[DFT-r2SCAN] B diffusion along the Σ3(111)[11̄0] symmetric tilt GB in fcc Cu (remark: this method missed its lab check): boron interstitial migration energy in the [11̄0] direction = 0.73 eV, boron interstitial migration energy in the [112̄] direction = 0.73 eV